At the r2SCAN meta-GGA level, Ba2Au3ZnGa4 (space group P-4m2) shows a plasma frequency of 4.54 eV, an RMS Fermi velocity of 5.77 ×10⁵ m/s, a λ × ρ0 of 15.4 ×10⁻¹⁶ Ω m², a minimum plasma frequency of 3.58 eV, a plasma frequency along the direction where it is highest of 4.95 eV and an electrical resistivity times electron mean free path (ρ·λ) for transport along the best axis of 12.3 ×10⁻¹⁶ Ω m². According to r2SCAN meta-GGA, Sc8PTe4S3 (space group R-3m, #166) has a plasma frequency of 2.77 eV, an RMS Fermi velocity of 4.15 ×10⁵ m/s, a λ × ρ0 of 29.5 ×10⁻¹⁶ Ω m², a minimum plasma frequency of 1.57 eV, a plasma frequency along the direction where it is highest of 3.20 eV and an electrical resistivity times electron mean free path (ρ·λ) for transport along the best axis of 22.5 ×10⁻¹⁶ Ω m². At the r2SCAN meta-GGA level, Sr2Ir3InGa4 (space group P-4m2) shows a plasma frequency of 3.83 eV, an RMS Fermi velocity of 4.76 ×10⁵ m/s, a λ × ρ0 of 16.9 ×10⁻¹⁶ Ω m², a minimum plasma frequency of 2.24 eV, a plasma frequency along the direction where it is highest of 4.42 eV and an electrical resistivity times electron mean free path (ρ·λ) for transport along the best axis of 12.7 ×10⁻¹⁶ Ω m². According to r2SCAN meta-GGA, YbNiGe2 (space group Immm, #71) has a plasma frequency of 2.69 eV, an RMS Fermi velocity of 2.91 ×10⁵ m/s, a λ × ρ0 of 21.5 ×10⁻¹⁶ Ω m², a minimum plasma frequency of 1.73 eV, a plasma frequency along the direction where it is highest of 3.71 eV and an electrical resistivity times electron mean free path (ρ·λ) for transport along the best axis of 11.8 ×10⁻¹⁶ Ω m². According to r2SCAN meta-GGA, PtCu5Au4 (space group P4/mmm, #123) has a plasma frequency of 7.22 eV, an RMS Fermi velocity of 9.90 ×10⁵ m/s, a λ × ρ0 of 9.72 ×10⁻¹⁶ Ω m², a minimum plasma frequency of 7.13 eV, a plasma frequency along the direction where it is highest of 7.26 eV and an electrical resistivity times electron mean free path (ρ·λ) for transport along the best axis of 8.97 ×10⁻¹⁶ Ω m². According to r2SCAN meta-GGA, Hf2PdPt9 (space group P4/mmm) has a plasma frequency of 4.09 eV, an RMS Fermi velocity of 3.52 ×10⁵ m/s, a λ × ρ0 of 12.0 ×10⁻¹⁶ Ω m², a minimum plasma frequency of 2.96 eV, a plasma frequency along the direction where it is highest of 4.55 eV and an electrical resistivity times electron mean free path (ρ·λ) for transport along the best axis of 9.83 ×10⁻¹⁶ Ω m². According to r2SCAN meta-GGA, V5RhIr4 (space group P4/mmm, #123) has a plasma frequency of 5.99 eV, an RMS Fermi velocity of 4.64 ×10⁵ m/s, a λ × ρ0 of 6.89 ×10⁻¹⁶ Ω m², a minimum plasma frequency of 4.98 eV, a plasma frequency along the direction where it is highest of 6.44 eV and an electrical resistivity times electron mean free path (ρ·λ) for transport along the best axis of 5.82 ×10⁻¹⁶ Ω m². According to r2SCAN meta-GGA, La8ZnSi2 (space group C2/m, #12) has a plasma frequency of 2.38 eV, an RMS Fermi velocity of 2.56 ×10⁵ m/s, a λ × ρ0 of 23.8 ×10⁻¹⁶ Ω m², a minimum plasma frequency of 2.14 eV, a plasma frequency along the direction where it is highest of 2.50 eV and an electrical resistivity times electron mean free path (ρ·λ) for transport along the best axis of 21.5 ×10⁻¹⁶ Ω m². According to r2SCAN meta-GGA, Sc4Pt2In5 (space group P2/m) has a plasma frequency of 4.13 eV, an RMS Fermi velocity of 5.19 ×10⁵ m/s, a λ × ρ0 of 16.6 ×10⁻¹⁶ Ω m², a minimum plasma frequency of 2.62 eV, a plasma frequency along the direction where it is highest of 5.66 eV and an electrical resistivity times electron mean free path (ρ·λ) for transport along the best axis of 9.20 ×10⁻¹⁶ Ω m². At the r2SCAN meta-GGA level, dichromium boride (space group Pnma, #62) shows a plasma frequency of 2.95 eV, an RMS Fermi velocity of 2.21 ×10⁵ m/s, a λ × ρ0 of 13.4 ×10⁻¹⁶ Ω m², a minimum plasma frequency of 2.25 eV, a plasma frequency along the direction where it is highest of 3.68 eV and an electrical resistivity times electron mean free path (ρ·λ) for transport along the best axis of 9.53 ×10⁻¹⁶ Ω m². At the r2SCAN meta-GGA level, AlB2-type NbB2 (space group P6/mmm) shows a plasma frequency of 8.68 eV, an RMS Fermi velocity of 8.96 ×10⁵ m/s, a λ × ρ0 of 6.07 ×10⁻¹⁶ Ω m², a minimum plasma frequency of 8.59 eV, a plasma frequency along the direction where it is highest of 8.88 eV and an electrical resistivity times electron mean free path (ρ·λ) for transport along the best axis of 5.92 ×10⁻¹⁶ Ω m². According to r2SCAN meta-GGA, Er3Ni6Al2 (space group Im-3m, #229) has a plasma frequency of 2.31 eV, an RMS Fermi velocity of 2.52 ×10⁵ m/s and a λ × ρ0 of 26.8 ×10⁻¹⁶ Ω m².